Simulation summary

When polar orthorhombic HfO2 (space group Pca2₁) (epitaxially strained to the (101) plane of the polar phase at -2% biaxial strain, in its own lowest-energy orientation) is calculated with HSE06 on r²SCAN+rVV10 geometries (remark: not checked against measurements), the energy relative to the polar Pca21 film is 0.0 meV per formula unit.